Calculated properties

hybrid DFT (HSE06) predicts that TiHf$_{2}$SiO$_{8}$ [Cmm2] (under biaxial strain of -2% in the (001) plane) has a calculated E$_{g}$ (direct) of 3.840 eV.
DFT (r2SCAN) predicts that BaSr2Ag4 [Immm] has an a of 4.409 Å, a b lattice parameter of 4.768 Å, a length of lattice vector c of 20.58 Å, a theoretical density of 5.710 g/cm3 and a mean NN distance of 3.056 Å.
DFT (PBEsol) predicts that Pd2AuIn [P42/mmc] has an E$_{f}$ of -0.38 eV/atom.
MS-B86bl gives Ni$_{7}$GeAs$_{2}$ [I4/mmm] an E$_{f}$ of -0.27 eV/atom.
HSE06+D3(BJ) predicts that PdGeS4 [P2/m] has a calculated band-gap energy of 0.97 eV.
DFT (r2SCAN) predicts that VCsAs$_{2}$O$_{7}$ [C2] (under biaxial strain of +1.5% in the (010) plane) has a cell volume per atom of 19.0 Å³ per atom.
When SnO2 (rutile, P42/mnm) is measured, the formation enthalpy is -138.8 kcal/mol. RPA@r2SCAN gives fluorite-type SnO2 [Fm-3m] an E$_{f}$ of -1.65 eV/atom.
In the lab, Ta0.5Nb0.5W0.5Mo0.5 (bcc, Im-3m) shows a density of 13.75 g/cm³ (as-cast, near-equiatomic). DFT (r2SCAN) gives ordered Ta$_{0.5}$Nb$_{0.5}$W$_{0.5}$Mo$_{0.5}$ [P4/nmm] a theoretical density of 13.71 g/cm3 and a mean NN distance of 2.790 Å.
SevenNet-l3i5 (machine-learned potential) gives BaAg$_{4}$As$_{2}$ [R$\bar{3}$m] an E$_{f}$ of -0.36 eV/atom.
DFT (r2SCAN) predicts that Mg2SnSiN4 [I-42m] (+1% uniaxial strain along [001], other dimensions held) has a strong-absorption onset (α = 10 μm⁻¹) of 3.819 eV, an optical reflectance for 589 nm light of 16.51 %, a real refractive index (589 nm) of 2.369, an extinction coefficient κ (λ = 589 nm) of 0.001, a real refractive index (193 nm) of 2.255 and an extinction coefficient κ (λ = 193 nm) of 1.015.
hybrid DFT (HSE06) predicts that LuYN$_{2}$ [P$\bar{3}$m1] (under biaxial strain of +1.2% in the (0001) plane) has a calculated E$_{g}$ (direct) of 1.617 eV, a strain energy per atom of 5.547 meV/atom and an average in-plane stress (tensile positive) of 4.790 GPa.
PET-OMat-S (machine-learned potential) gives HfZrNbSe6 [P3m1] (remark: doubtful: it relaxed to a cell whose proportions differ from the given one's by over 8%) a modulus of rigidity (Hill average) of 15.08 GPa, a Young's modulus (Voigt–Reuss–Hill average) of 42.68 GPa, an elastic stiffness constant C$_{11}$ of 106.5 GPa, an elastic stiffness constant C$_{12}$ of 69.67 GPa, an elastic stiffness constant C$_{13}$ of 76.91 GPa and an elastic stiffness constant C$_{33}$ of 94.44 GPa.